{"compound": "BaB₁₂H₁₂ (barium closo-dodecaborate)", "space_group": "P31c", "method": "r²SCAN", "ratio of bulk to shear moduli (K/G)": 2.03, "longitudinal sound velocity [km s⁻¹]": 4.22, "shear sound velocity [km s⁻¹]": 2.30, "average sound velocity [km s⁻¹]": 2.57, "T_D [K]": 345, "κ_min [W/m-K]": 1.0}
{"compound": "CaNiIn₅", "space_group": "P4/mmm", "method": "r²SCAN", "distance between the nearest nickel and indium atoms [Å]": 2.73, "first-neighbor distance r(In–In) [Å]": 2.91, "distance between the nearest calcium and indium atoms [Å]": 3.24}